{"compound": "Sr5CaO6", "space_group": "C2/m", "system": "(010) in-plane biaxial strain of -3%", "method": "MACE-MPA-0 (machine-learned potential)", "strain energy [meV/atom]": 18.81, "avg. in-plane stress (+ = tension) [GPa]": -6.199}
{"compound": "Cs4Li3AgTi2Te8", "space_group": "C2", "system": "(001) in-plane biaxial strain of -1%", "method": "PET-OMat-S (machine-learned potential)", "strain energy [meV/atom]": 0.651, "avg. in-plane stress (+ = tension) [GPa]": -0.268}